Simulation summary

We ran r2SCAN+U on orthorhombic MoK2RbO4 [No. 42] and found that its first-neighbor distance r(Mo–O) is 1.84 Å, its first-neighbor distance r(K–O) is 2.59 Å and its first-neighbor distance r(Rb–O) is 2.88 Å.
When trirutile FeNiLiF6 [No. 102] is calculated with r2SCAN+U, the first-neighbor distance r(Fe–F) is 1.94 Å, the first-neighbor distance r(Ni–F) is 1.99 Å and the first-neighbor distance r(Li–F) is 2.01 Å.
We ran r2SCAN+U on tetragonal NpNa2GeO6 [No. 84] and found that its first-neighbor distance r(Ge–O) is 1.76 Å, its first-neighbor distance r(Np–O) is 1.80 Å and its first-neighbor distance r(Na–O) is 2.13 Å.
We ran r2SCAN+rVV10 on monoclinic SnCuYTe3 [No. 11] and found that its first-neighbor distance r(Cu–Te) is 2.63 Å, its first-neighbor distance r(Y–Te) is 3.01 Å and its first-neighbor distance r(Sn–Te) is 3.22 Å.
When tetragonal PbAg2BaF8 [No. 82] is calculated with DFT-r2SCAN, the first-neighbor distance r(Pb–F) is 2.19 Å, the first-neighbor distance r(Ag–F) is 2.31 Å and the first-neighbor distance r(Ba–F) is 2.61 Å.
We ran DFT-r2SCAN on Na5GaGe2 [P21/m] and found that its first-neighbor distance r(Ga–Ge) is 2.33 Å and its first-neighbor distance r(Na–Ge) is 2.94 Å.
We ran DFT-r2SCAN on Pt4Cu3Ga [P4/mmm] and found that its first-neighbor distance r(Pt–Cu) is 2.60 Å and its first-neighbor distance r(Pt–Ga) is 2.60 Å.
When monoclinic La3PSe2 [No. 15] is calculated with r2SCAN+rVV10, the first-neighbor distance r(La–P) is 2.95 Å and the first-neighbor distance r(La–Se) is 3.03 Å.
When monoclinic Bi3AlK6 [No. 11] is calculated with r2SCAN+rVV10, the first-neighbor distance r(Al–Bi) is 2.66 Å, the shortest K–K bond length is 3.49 Å, the first-neighbor distance r(K–Bi) is 3.53 Å and the first-neighbor distance r(K–Al) is 3.66 Å.
We ran DFT-r2SCAN on monoclinic Ga2PtLa8 [No. 12] and found that its first-neighbor distance r(La–Pt) is 3.03 Å and its first-neighbor distance r(La–Ga) is 3.17 Å.
When hexagonal Ba7I2Br12 [No. 174] is calculated with r2SCAN+rVV10, the first-neighbor distance r(Ba–Br) is 3.18 Å and the first-neighbor distance r(Ba–I) is 3.94 Å.
When orthorhombic InF [No. 39] is calculated with r2SCAN+rVV10, the first-neighbor distance r(In–F) is 2.29 Å.
We ran DFT-r2SCAN on rhombohedral Zn2Ni15Sr2 [No. 166] and found that its shortest Ni–Ni bond length is 2.38 Å, its shortest Zn–Zn bond length is 2.43 Å and its first-neighbor distance r(Sr–Zn) is 3.01 Å.
We ran r2SCAN+U on triclinic Mo4P7O24 [No. 2] and found that its first-neighbor distance r(P–O) is 1.48 Å and its first-neighbor distance r(Mo–O) is 1.95 Å.
We ran DFT-r2SCAN on tetragonal K2N3Br [No. 127] and found that its shortest N–N bond length is 1.17 Å, its first-neighbor distance r(K–N) is 2.92 Å and its first-neighbor distance r(K–Br) is 3.49 Å.
We ran r2SCAN+rVV10 on monoclinic Th(NO3)2(OH)2·2H2O [No. 15] and found that its first-neighbor distance r(H–O) is 0.97 Å, its first-neighbor distance r(N–O) is 1.23 Å and its first-neighbor distance r(Th–O) is 2.32 Å.